DFT results

PET-OMat-S (machine-learned potential) run on intermetallic AgAl5 (P2/m) finished: bulk modulus B0 = 81 GPa